Calculated properties

According to r2SCAN+rVV10, BaGa4C5 [P2_1/m, monoclinic] has an E_form of -0.22 eV atom⁻¹. According to r2SCAN+rVV10, MgRu3Sb3 [P-6m2, hexagonal] has an E_form of 0.08 eV atom⁻¹. According to r2SCAN meta-GGA, BaAlO2(O2) [P-3m1, trigonal] has an E_form of -2.26 eV atom⁻¹. At the r2SCAN+rVV10 level, Sn2Nb2O5 [P-1, triclinic] shows an E_form of -2.21 eV atom⁻¹. At the r2SCAN meta-GGA level, GdFe5Al4 [Pmmm, orthorhombic] shows an E_form of -0.07 eV atom⁻¹. According to r2SCAN meta-GGA, GeRu2O5 [P6_3/mmc, hexagonal] has an E_form of -1.04 eV atom⁻¹. According to r2SCAN meta-GGA, Ba2Y2S5 [C2/m, monoclinic] has an E_form of -2.38 eV atom⁻¹. At the r2SCAN+rVV10 level, ScTeI [Pmmn, orthorhombic] shows an E_form of -1.43 eV atom⁻¹. According to GGA-PBEsol, CrRu4Ga3 [I4/mmm, tetragonal] has an E_form of -0.23 eV atom⁻¹. According to r2SCAN+U+rVV10, Ruddlesden–Popper SrTb2Fe2O7 has an E_form of -2.96 eV atom⁻¹. At the r2SCAN+U level, BaFeInO4 [P2_1, monoclinic] shows an E_form of -2.20 eV atom⁻¹. At the r2SCAN meta-GGA level, NdHfAl2 [P-3m1, trigonal] shows an E_form of -0.42 eV atom⁻¹. At the r2SCAN meta-GGA level, Ca2CuSe3 [P3m1] shows an E_form of -1.59 eV atom⁻¹. According to r2SCAN+U, CdNiRhO4 [Imma, orthorhombic] has an E_form of -1.17 eV atom⁻¹. According to r2SCAN meta-GGA, MgMnSn [P4/nmm, tetragonal] has an E_form of -0.17 eV atom⁻¹. At the HSEsol level, Fr2AgGaF6 [Fm-3m, cubic] shows an E_form of -2.54 eV atom⁻¹. According to r2SCAN+U+rVV10, CrVF8 [P2_1/c, monoclinic] has an E_form of -2.88 eV atom⁻¹. At the r2SCAN meta-GGA level, NiZrN2 [Cmcm, orthorhombic] shows an E_form of -0.94 eV atom⁻¹. At the r2SCAN+rVV10 level, GaTe3Cl4 [P1, triclinic] shows an E_form of -0.82 eV atom⁻¹. At the r2SCAN meta-GGA level, half-Heusler ScPdBi shows an E_form of -0.91 eV atom⁻¹. According to r2SCAN+rVV10, Pb5SnO8 [P2/m, monoclinic] has an E_form of -1.39 eV atom⁻¹. At the r2SCAN meta-GGA level, Mg9Tc(CN2)10 [P-3m1, trigonal] shows an E_form of -0.63 eV atom⁻¹. According to GGA-PBEsol, BaTaO3 [Pm-3m, cubic] has an E_form of -2.99 eV atom⁻¹. According to r2SCAN meta-GGA, ordered Mn4In0.5Ga0.5 [I4/mmm, tetragonal] has an E_form of -0.07 eV atom⁻¹. According to r2SCAN meta-GGA, TiMo2S4 [C2/m, monoclinic] has an E_form of -1.06 eV atom⁻¹. At the r2SCAN+rVV10 level, RhZrTe4 [P2/m] shows an E_form of -0.72 eV atom⁻¹. At the r2SCAN meta-GGA level, Cs3MgInSn3 [P2_12_12_1, orthorhombic] shows an E_form of -0.32 eV atom⁻¹. According to r2SCAN meta-GGA, Sc6Mn3Ni7Ga2 [C2/m, monoclinic] has an E_form of -0.46 eV atom⁻¹. According to r2SCAN meta-GGA, Sc3Ge [P2_1/m, monoclinic] has an E_form of -0.49 eV atom⁻¹. According to r2SCAN meta-GGA, ordered CuI0.75Br0.25 [Pm, monoclinic] has an E_form of -0.24 eV atom⁻¹. According to r2SCANh, HgTa4O11 [C2/c, monoclinic] has an E_form of -2.78 eV atom⁻¹. According to r2SCAN meta-GGA, TiAu6 [C2/m, monoclinic] has an E_form of -0.16 eV atom⁻¹.